DFT results

tetragonal Mn<sub>2</sub>Sb (100) [P4/nmm], film 7.7 angstroms in thickness / DFT-PBEsol (remark: not the ground state) / net spin moment 1.97 μB/atom
orthorhombic Li<sub>2</sub>CuO<sub>2</sub> (010) [Immm], film 3.7 angstroms in thickness / DFT-PBE (remark: doubtful) / net spin moment 0.20 μB/atom
MoFeB [P-62m] / DFT-PBEsol / net spin moment 0.41 μB/atom
VO<sub>2</sub>, (100) film, ca. 9 Å thick / DFT-r2SCAN / net spin moment 0.33 μB/atom